First-principles data

When ScTaInC [#186] (under biaxial strain of -0.8% in the (0001) plane) is calculated with PET-OMAD-S (machine-learned potential), the elastic strain energy is 1.639 meV per atom and the avg. in-plane stress (+ = tension) is -2.059 GPa.
When VCoSi [#216] (+3% (001) biaxial strain, out-of-plane dimension fixed) is calculated with DFT-r2SCAN, the elastic strain energy is 33.12 meV per atom and the avg. in-plane stress (+ = tension) is 12.71 GPa.